{"formula": "polar orthorhombic HfO2", "sg": "Pca2_1", "case": "Zr–N defect pair (Zr_Hf–N_O), defect charge 0, S = 1/2, O position (3 × Hf, d_avg = 2.10 Å), ~C1 point symmetry", "xc": "PBEsol on HSE06 geometries", "remark": "the electron may be partly the host's own", "summed spin population Σρ(Hf) [electrons]": 0.00, "summed spin population Σρ(N) [electrons]": 0.76, "summed spin population Σρ(O) [electrons]": 0.25, "summed spin population Σρ(Zr) [electrons]": -0.01}